Computed values

| Crystal | Symmetry | Method | Result |
|---|---|---|---|
| Li$_{2}$MgHfO$_{4}$ | I$\bar{4}$m2, tetragonal | r²SCAN shifted to the HSE06 gap | refractive index at 589 nm (across c) 1.85; refractive index at 589 nm (along c) 1.91 |
| LiY(CO3)2 | C2/c | r²SCAN shifted to the HSE06 gap | refractive index at 589 nm (at 10° from c) 1.62; refractive index at 589 nm (along b) 1.76; refractive index at 589 nm (nearly perpendicular to the bc plane) 1.79 |